Computed values

We ran r²SCAN on the Hf5Ge3/diamond(111) metal-semiconductor junction and found that its γ_int is 3.40 J/m2.
We ran r2SCAN+rVV10 on P63/mmc Be(0001) on I4/mmm Sr2ZnN2(001) and found that its shortest interfacial contact distance is 3.14 angstrom and its interfacial dipole shift is 3.54 eV.